Computed values

- (10-10) face of AlN with one F adsorbed on each topmost Al site and one H on each topmost N site, etch step *Al + *NH2 + HBr(g) → *Al-Br + NH3(g) (HBr turning NH2 into NH3; once the site has reacted with 1 HBr), cell area 0.93 nm²: rev-vdW-DF2//r2SCAN+rVV10 (remark: not checked against measurements; includes the relief of any strain from the step before; the reference surface relaxed to a lower form) ΔE (separated reactants → separated products) 0.47 eV, reaction energy from separated reactants to adsorbed products 2.41 eV
- the reaction AlCl3F* → AlCl2F* + Cl* on Al-terminated D023-ZrAl3(110): RPBE//rev-vdW-DF2 (remark: this method puts whole depositions too far uphill) surface reaction energy ΔE, each adsorbate in its own cell -0.59 eV